{"compound": "InGaZnO4 in the amorphous phase", "system": "O atom (bonded to 1 In, 1 Ga and 1 Zn; 2.71 Å from the defect) at an O vacancy holding one H (charge -1; as H on metal; the missing O was bonded to 2 Ga and 1 Zn; nearest metals Ga at 1.6 Å, Zn at 1.6 Å, Ga at 1.9 Å, Zn at 3.6 Å and Ga at 3.8 Å)", "method": "r2SCAN", "remark": "not checked against measurements; a learned potential made the glass; metals trap two of the electrons, and in HSE06 such forms are almost never as stable as charge +1; includes a lasting rearrangement of the glass; without the cell's charged background, about 0.2 eV higher per unit of positive charge; with the core hole its sign may differ", "initial-state O 1s core-level binding energy shift relative to the O average in the defect-free film [eV]": -0.32, "defect-induced initial-state shift in the O 1s binding energy of the same atom [eV]": -0.14}